Simulation summary

Within r²SCAN+rVV10, the point defect $\mathrm{Co_{Al}}$ in AlSb is found to have an unpaired electron number in the q = 0 state of 2, an unpaired electron number in the q = -1 state of 3, an unpaired electron number in the q = -2 state of 2, a Co site-projected magnetic moment inside the PAW augmentation sphere, defect charge 0 of 2.03 Bohr magnetons, a Co site-projected magnetic moment inside the PAW augmentation sphere, defect charge -1 of 2.20 Bohr magnetons and a Co site-projected magnetic moment inside the PAW augmentation sphere, defect charge -2 of 1.78 Bohr magnetons.
Isopropoxodimethylaluminium adsorbed on a full inhibitor layer of acetylacetone (enol) (bound by Hacac + OH* → C5H7O2* + H2O; 3.6 per nm²) on amorphous Al$_2$O$_3$ film surface with an areal OH density of 7.2/nm² (1.11 nm² supercell) was studied in r²SCAN+rVV10 (remark: one patch of a glass that a learned potential made; the slab has a lower form), where its shortest Al–O distance between the molecule and an inhibitor (Al in the molecule, O in the inhibitor) equals 1.87 Å, its height of the precursor Al atom above the topmost heavy atom of the undisturbed layer equals 0.0 Å and its Bader net charge of the adsorbate equals 0.04 e.
the bond-breaking step that turns adsorbed IrF$_4$ into adsorbed IrF$_3$ plus fluorine adatom on Al/Ir-terminated IrAl(110) was studied in optB88-vdW//rev-vdW-DF2 (remark: the same calculation in rev-vdW-DF2 missed its lab check; the saddle has no imaginary mode on a rigid slab; further bonds break past the saddle), where its barrier height from the adsorbed reactant to the transition state equals 0.67 eV.
The point defect $\mathrm{Sb_{Si}}$ in Si$_2$N$_2$O (Cmc2$_1$, orthorhombic) (q = +1) was studied in r²SCAN (remark: such values missed their lab check; the frozen core may make Si's shifts 10 to 20% too large), where its initial-state Si 2p core-level binding energy shift relative to the pristine crystal, averaged over 3 atoms at 3.1 Å from the defect center (lower value of 2 inequivalent site types at that distance) equals 0.75 eV, its initial-state Si 2p core-level binding energy shift relative to the pristine crystal, averaged over 2 atoms at 3.1 Å from the defect center (higher value of 2 inequivalent site types at that distance) equals 0.80 eV, its initial-state Si 2p core-level shift ΔE$_B$ with respect to the perfect crystal for the atom at 3.2 Å from the defect centre equals 0.78 eV and its initial-state Si 2p core-level shift ΔE$_B$ with respect to the perfect crystal for the atom at 3.3 Å from the defect centre equals 0.62 eV.